Calculated properties

## 2% biaxially compression-strained free-standing 2H-WS2 monolayer carrying a single F adatom
HSE06 results
remark: not checked against measurements
formation energy for charge state q = 0, with F2 gas as the source: -0.16 eV

## adjacent substitutional iron (on the tungsten site) and oxygen (on the selenium site) in free-standing monolayer 2H-WSe2
HSE06 results
remark: a hybrid suits the metal reservoir poorly; a lower bound, as the guest's own compounds aren't counted; not checked against measurements
neutral defect formation energy under W-rich conditions (Fe referenced to bcc Fe, O to O2 gas): 0.17 eV
neutral defect formation energy under Se-rich conditions (Fe referenced to bcc Fe, O to O2 gas): -0.80 eV